Calculated properties

oxidation of Si(SiH3)(OH)2-H at its Si-H bond by H2O2 with F⁻ ions in aqueous solution (cluster model of Si), extra explicit H2O: 3, etchant: 1 M and preassociated, oxidation: multistep by ωB97M-V/C-PCM//B3LYP-D4 (remark: this method missed its lab check; probably too high, as this functional overestimates saddles with a long O-O bond) -> activation free energy at 25 °C (largest rise from the reactants or any earlier minimum) 98.7 kJ mol⁻¹, per-bond log10 TST rate (rate in s⁻¹) for 1 M preassociated etchant at T = 25 °C -4.5
the aqueous cleavage of the Si-N bond of SiF3-N(CH3)SiH3 (a cluster model of SiCN) by F⁻, 3 further explicit waters, etchant at 1 mol/L, associative path by ωB97M-V/C-PCM//B3LYP-D4 (remark: this method missed its lab check; ωB97M-V's Si-N barriers are far below those from measured etch rates) -> activation free energy at 25 °C (largest rise from the reactants or any earlier minimum) 39.2 kJ mol⁻¹, log10 of the Eyring rate constant per bond (s⁻¹) at 25 °C and 1 M etchant 5.9
aqueous oxidation of the Si-H bond of Si(OH)-H on an edge of a ten-atom cage cut from silicon and capped with H, as on a (100) face (a cluster model of silicon) by H2O2 with F⁻, 3 extra explicit water molecules, etchant 1 M with components pre-complexed, non-lowest alternative, multi-step oxidation by ωB97M-V/SMD//B3LYP-D4 (remark: this method missed its lab check; probably too high, as this functional overestimates saddles with a long O-O bond) -> activation free energy at 25 °C (largest rise from the reactants or any earlier minimum) 103.1 kJ mol⁻¹
aqueous Si(SiH3)3–Cl + F⁻ reaction (Si–Cl scission, cluster model of Si after halogen etching), 1 explicit waters beyond the reactants, c(etchant) = 1 mol/L, associative by r2SCAN-D4/SMD//B3LYP-D4 (remark: this method missed its lab check; rough, as its top isn't a saddle; with so few waters the barrier may be far off) -> activation free energy at 25 °C (largest rise from the reactants or any earlier minimum) 21.5 kJ mol⁻¹, log10 of the Eyring rate constant per bond (s⁻¹) at 25 °C and 1 M etchant 9.0